Calculated properties

Calculations on CH3 adsorbed on Mo(321) with r²SCAN+rVV10//rev-vdW-DF2 (remark: the same calculation in rev-vdW-DF2 missed its lab check on binding energies) yield an adsorption Gibbs free energy ΔG_ads(T, p) at T = 200 °C and p = 10 Pa, harmonic approximation of -1.63 eV, an adsorption Gibbs free energy ΔG_ads(T, p) at T = 300 °C and p = 10 Pa, harmonic approximation of -1.39 eV and an adsorption Gibbs free energy ΔG_ads(T, p) at T = 400 °C and p = 10 Pa, harmonic approximation of -1.16 eV.